Formula, Space group, Case, Functional, Remark, e²qQ/h for ⁶⁹Ga [MHz], Integrated spin magnetization in the atom's Voronoi volume [electrons]
GaN, -, "substitutional Na impurity at the Ga site, charge 0, spin 1, about Cs symmetry, nucleus: Ga with 4 N at 1.93 to 1.96 Å, 1.96 Å from the atom with the most spin, mean of 2 alike", PBEsol on HSE06 geometries, -, 10.5, 0.000
beta-Ga2O3, C2/m, "C on O's site next to C on O's site, charge -1, spin 1/2, on the O site with 3 Ga at a mean 1.87 Å and the O site with 3 Ga at a mean 1.87 Å, about C2h symmetry, nucleus: Ga with 5 O at 1.96 to 2.25 Å and 1 C at 1.99 Å, 1.99 Å from the atom with the most spin, mean of 2 alike", r2SCAN on HSE06 geometries, -, -48.2, 0.000
InGaZnO4, P2/m, "O-site vacancy adjacent to a substitutional Li impurity at the Zn site, Ga and Zn ordered in rows, charge 0, spin 1/2, on the O site with 3 In and 1 Zn at a mean 2.12 Å, about Cs symmetry, nucleus: Ga with 5 O at 1.86 to 2.14 Å, 3.61 Å from the atom with the most spin, mean of 2 alike", DD-PBE0 on HSE06 geometries, this charge is never the stable one, 14.6, 0.005